DFT results

[ωB97X-D3(BJ)] the transition state of the gas-phase abstraction Sc(Me-amd)Cp2 + OH → Sc(CH3NC(CH2)NCH3)Cp2 + H2O, doublet path; Me-amd: N,N'-dimethylacetamidinate: absolute frequency of the imaginary mode = 979 cm-1, C–O distance for the extra bond between the two reactants = 2.53 Å, Mayer bond order of the additional C–O bond between the two reactants = 0.12, net Hirshfeld charge on the first reactant moiety = 0.08 e, sum of atomic spin populations over the first reactant = 0.35